Simulation summary

According to r²SCAN, La4Zn [I4/mmm] (remark: metallic, and in good metals electrons carry most of the heat) has a B/G ratio of 1.46, a compressional wave velocity of 3.15 km s⁻¹, a shear wave velocity of 1.88 km s⁻¹, a mean sound speed of 2.08 km s⁻¹, a Debye characteristic temperature of 192 K and a minimum lattice thermal conductivity κ_min of 0.37 W/m·K. According to r²SCAN, Pt7SnP2 [I4/mmm] has a colour parameter L* of 79, a CIE 1976 a* coordinate of 1, a b* value of 4 and a C* value in CIELAB color space of 4. According to r²SCAN+U, RbCr(CO3)2 [R-3] has an electron band mass of 4.00 mₑ. At the r²SCAN with spin–orbit coupling level, CsTlAg2F6 [R3] shows a valence-band spin splitting of 49 meV and an energy separation of the spin-split conduction bands of 0.00 meV. According to r²SCAN+U+rVV10, Rb2NiAuBr6 [I4/mmm] has a hole eff. mass (ab plane) of 0.31 mₑ. At the r²SCAN level, Hf2Zr [I4/mmm] shows an electron population outside the atomic regions per formula unit of 0.07. At the r²SCAN level, La2PdScO6 [C2/m] shows a stiffness coefficient c46 of -20.5 GPa. At the r²SCAN level, CaLa5Mg6 [Cmmm] shows a spontaneous magnetization of 0.012 T and a spin polarization at the Fermi level of -3 %.